Y,Sc-codoped polar orthorhombic (Pca2_1) Hf0.5Zr0.5O2 with Y on 6.25% and Sc on 6.25% of the cation sites and compensating vacancies on 3.12% of the O sites (cell and ions relaxed to zero stress, single Hf14Zr14Y2Sc2O62 SQS cell) was studied in HSE06 (remark: not checked against measurements; the polar phase is strongly distorted), where its Hill bulk modulus equals 176 GPa and its Hill shear modulus equals 79 GPa.

ZrO2:La (Pca2₁, 12.5% cation-site substitution, 3.12% of O sites vacant for charge balance) (cell and ions relaxed to zero stress, single Zr28La4O62 SQS cell) was studied in r2SCAN (remark: not checked against measurements; the polar phase is strongly distorted), where its Hill bulk modulus equals 182 GPa and its Hill shear modulus equals 79 GPa.

t-ZrO2:Ba (P42/nmc) with 9.38% Ba on the cation sublattice and 4.69% charge-compensating V_O on the O sublattice (cell and ions relaxed to zero stress, single Zr29Ba3O61 SQS cell) was studied in r²SCAN+rVV10 (remark: not checked against measurements; the tetragonal cell is distorted, and is tetragonal only on average), where its Hill bulk modulus equals 203 GPa and its Hill shear modulus equals 74 GPa.

La,Ce-codoped polar orthorhombic (Pca2_1) HfO2 with La on 12.5% and Ce on 6.25% of the cation sites and compensating vacancies on 3.12% of the O sites (cell and ions relaxed to zero stress, single Hf26La4Ce2O62 SQS cell) was studied in r²SCAN+rVV10 (remark: not checked against measurements; the polar phase is strongly distorted), where its Hill bulk modulus equals 206 GPa and its Hill shear modulus equals 91 GPa.

Within PBEsol, Y,Ce-codoped polar orthorhombic (Pca2_1) Hf0.5Zr0.5O2 with Y on 6.25% and Ce on 3.12% of the cation sites and compensating vacancies on 1.56% of the O sites (cell and ions relaxed to zero stress, single Zr15Hf14Y2CeO63 SQS cell) (remark: not checked against measurements) is found to have a Hill bulk modulus of 207 GPa and a Hill shear modulus of 97 GPa.

Within LDA, polar orthorhombic (Pca21) Hf0.5Zr0.5O2 with Te on 12.5% of the cation sites (stress-free, one quasi-random Hf14Zr14Te4O64 cell) (remark: not checked against measurements) is found to have a Hill bulk modulus of 216 GPa and a Hill shear modulus of 106 GPa.

Within r²SCAN+rVV10, ZrO2:Cr (Pca2₁, 18.8% cation-site substitution, 4.69% of O sites vacant for charge balance) (cell and ions relaxed to zero stress, single Zr26Cr6O61 SQS cell) (remark: not checked against measurements; the polar phase is strongly distorted) is found to have a Hill bulk modulus of 180 GPa and a Hill shear modulus of 78 GPa.

Within r²SCAN+rVV10, polar orthorhombic (Pca21) Hf0.5Zr0.5O2 with La on 3.12% of the cation sites, Al on 3.12% of the cation sites and compensating vacancies on 1.56% of the O sites (stress-free, one quasi-random Hf15Zr15LaAlO63 cell) (remark: not checked against measurements) is found to have a Hill bulk modulus of 196 GPa and a Hill shear modulus of 106 GPa.